First-principles data

hexagonal AlFe3U2 (space group No. 194) by DFT-r2SCAN (remark: doubtful) -> compression modulus 107 GPa
tetragonal In6AgNiPd4 (space group No. 139) by DFT-PBEsol -> ΔHf -0.35 eV atom⁻¹
monoclinic Zn2Pd (space group No. 12) by DFT-r2SCAN -> N(E) within ~0.2 eV of EF 0.317 states/eV per atom
Nb4Al2BC (space group P312) by OFR2 (remark: doubtful: it includes the strain energy of another functional's geometry) -> ΔHf -0.55 eV atom⁻¹
hexagonal Nb3ZrSi2Sn2 (space group No. 187) by DFT-r2SCAN -> ρ_calc 6.939 g cm⁻³, average nearest-neighbor distance 2.620 Å, lattice parameter a 3.676 Å, cell length c 27.14 Å, average of the 3 shortest interatomic distances from the Zr site 2.619 Å
monoclinic SnNi (space group No. 12) by SG4 -> calculated E_gap 0.00 eV
rhombohedral Ga3Zn3Hf (space group No. 166) by DFT-HSE06 -> ΔHf -0.21 eV atom⁻¹
tetragonal ZnPr2Si (space group No. 123) by DFT-r2SCAN -> net spin moment 1.26 μ_B/atom
tetragonal ZnSc2YN (space group No. 123) by DFT-HSE06 -> N(E) within ~0.2 eV of EF 0.347 states/eV per atom, polycrystalline shear modulus in the Voigt-Reuss-Hill approximation 77.66 GPa, isotropic Young's modulus in the Voigt–Reuss–Hill (VRH) scheme 186.2 GPa, elastic modulus C11 191.2 GPa, elastic modulus C12 78.66 GPa, elastic modulus C13 41.65 GPa
rhombohedral NaNCO (space group No. 148) by rev-vdW-DF2 -> ΔHf -0.25 eV atom⁻¹
triclinic C5H4N2O3S2 (space group No. 2), at 1.5 GPa by HSE12s -> calculated min. direct gap 3.144 eV
monoclinic MoWTaS6 (space group No. 8), -2% biaxial strain in the (001) plane by r²SCAN+D3(BJ) -> lattice parameter a 11.99 Å, cell parameter along the b axis 3.166 Å, cell length c 9.592 Å, ρ_calc 6.839 g cm⁻³, average nearest-neighbor distance 2.405 Å, smallest first-neighbour distance of tantalum 2.423 Å